{"compound": "YCr2CoC", "space_group": "P4/mmm", "method": "HSE06", "remark": "doubtful: it relaxed to a cell whose proportions differ from the given one's by over 8%", "calculated VBM–CBM gap [eV]": 0.00}